monoclinic zirconia (No. 14), nearest-neighbor Al_Zr–La_Zr pair, charge -1, spin 1/2, about C1 symmetry, nucleus: Zr with 7 O at 2.08 to 2.22 Å, 3.1 Å from the atom with the most spin | HSE06 (remark: this charge is never the stable one; the isotropic part is numerically unsure by about 3 MHz; the isotropic part lacks core polarization) | isotropic ⁹¹Zr hyperfine coupling a 5.66 MHz
ordered Hf₀.₅Zr₀.₅O₂ (No. 7), nearest-neighbor Si_Hf–Ta_Hf pair, polar orthorhombic phase, Hf and Zr in alternate (001) planes, charge 0, spin 1/2, about C1 symmetry, nucleus: Zr with 7 O at 2.06 to 2.26 Å, 3.35 Å from the atom with the most spin | r²SCAN on HSE06 geometries (remark: hardly checked against measurements for such a metal; this charge is never the stable one; the isotropic part is numerically unsure by about 3 MHz; the isotropic part lacks core polarization; in a test radical the isotropic part was over 25% off the all-electron value) | isotropic ⁹¹Zr hyperfine coupling a -4.45 MHz